{"formula": "ScAg₂", "sg": "No. 139", "xc": "DFT-PBEsol", "mass per unit volume [g/cc]": 8.015, "⟨dNN⟩ [Å]": 2.878, "lattice parameter a [Å]": 3.503, "unit-cell parameter c [Å]": 8.803, "mean bond length between the Ag site and its 10 nearest neighbours [Å]": 2.890, "measured": "a = 3.519, c = 8.992 Å (MoSi2 type)"}
{"formula": "ZrV", "sg": "Pm-3m", "xc": "DFT-PBEsol", "mass per unit volume [g/cc]": 6.643, "⟨dNN⟩ [Å]": 2.847, "mean nearest-neighbour (NN) distance of vanadium for a coordination number of 8 [Å]": 2.847, "mean nearest-neighbour (NN) distance of zirconium for a coordination number of 8 [Å]": 2.847}
{"formula": "IrCuAl₃", "sg": "No. 156", "xc": "DFT-PBEsol", "mass per unit volume [g/cc]": 7.373, "⟨dNN⟩ [Å]": 2.477, "lattice parameter a [Å]": 4.173, "unit-cell parameter c [Å]": 5.029, "mean bond length between the Ir site and its 11 nearest neighbours [Å]": 2.618}
{"formula": "Al4PN3", "sg": "P-43m", "xc": "DFT-PBEsol", "mass per unit volume [g/cc]": 2.975, "⟨dNN⟩ [Å]": 1.993, "lattice parameter a [Å]": 4.657, "mean nearest-neighbour (NN) distance of phosphorus for a coordination number of 4 [Å]": 2.200, "mean nearest-neighbour (NN) distance of nitrogen for a coordination number of 4 [Å]": 1.963}
{"formula": "NiRhAl₂", "sg": "No. 123", "xc": "DFT-PBEsol", "mass per unit volume [g/cc]": 7.122, "⟨dNN⟩ [Å]": 2.537, "lattice parameter a [Å]": 4.175, "unit-cell parameter c [Å]": 2.884, "mean bond length between the Ni site and its 12 nearest neighbours [Å]": 2.664}
{"formula": "zinc-blende cadmium selenide", "sg": "No. 216", "case": "-0.8% [001] uniaxial strain", "xc": "DFT-PBEsol", "mass per unit volume [g/cc]": 5.636, "⟨dNN⟩ [Å]": 2.636, "shortest Se–neighbor distance in the first coordination shell [Å]": 2.636, "longest center-to-vertex distance in the Se coordination polyhedron [Å]": 2.636, "average transverse strain [%]": 0.339, "measured": "unstrained CdSe (sphalerite, F-43m): density = 5.674 g/cm³"}
{"formula": "PtCu2", "sg": "Fd-3m", "xc": "DFT-PBEsol", "mass per unit volume [g/cc]": 14.32, "⟨dNN⟩ [Å]": 2.500, "lattice parameter a [Å]": 6.685, "mean bond length between the Pt site and its 16 nearest neighbours [Å]": 2.802}
{"formula": "CsAu", "sg": "Pm-3m", "case": "+1.6% biaxial strain in the (110) plane", "xc": "DFT-PBEsol", "mass per unit volume [g/cc]": 7.495, "⟨dNN⟩ [Å]": 3.590, "shortest Au–neighbor distance in the first coordination shell [Å]": 3.590, "longest center-to-vertex distance in the Au coordination polyhedron [Å]": 3.652, "out-of-plane strain normal to (110) [%]": -0.991, "measured": "unstrained CsAu (CsCl type, Pm-3m): density = 7.065 g/cm³"}
{"formula": "wurtzite zinc selenide", "xc": "DFT-PBEsol", "mass per unit volume [g/cc]": 5.337, "⟨dNN⟩ [Å]": 2.442, "lattice parameter a [Å]": 3.982, "unit-cell parameter c [Å]": 6.542, "mean bond length between the Se site and its 4 nearest neighbours [Å]": 2.443, "measured": "density = 5.26 g/cm³ (wurtzite, 300 K), a = 3.996, c = 6.55 Å (wurtzite)"}
{"formula": "TiCuAl₂", "sg": "No. 187", "xc": "DFT-PBEsol", "mass per unit volume [g/cc]": 4.680, "⟨dNN⟩ [Å]": 2.629, "lattice parameter a [Å]": 2.815, "unit-cell parameter c [Å]": 8.553, "mean bond length between the Cu site and its 12 nearest neighbours [Å]": 2.693}
{"formula": "beta-Pd3Mg", "sg": "Pm-3m", "xc": "DFT-PBEsol", "mass per unit volume [g/cc]": 9.581, "⟨dNN⟩ [Å]": 2.761, "lattice parameter a [Å]": 3.905, "mean bond length between the Mg site and its 12 nearest neighbours [Å]": 2.761}
{"formula": "hcp lithium", "xc": "DFT-PBEsol", "mass per unit volume [g/cc]": 0.570, "⟨dNN⟩ [Å]": 3.056, "lattice parameter a [Å]": 3.059, "unit-cell parameter c [Å]": 4.987, "mean nearest-neighbour (NN) distance of lithium for a coordination number of 12 [Å]": 3.057, "measured": "density = 0.544 g/cm³ (hcp, 78 K, X-ray diffraction), a = 3.111 Å (alpha, hcp (Mg type), below 72 K)"}